We ran r2SCAN+U on FeMnO$_6$Sc$_2$ (space group P321) and found that its volume is 11.1 Å³/atom.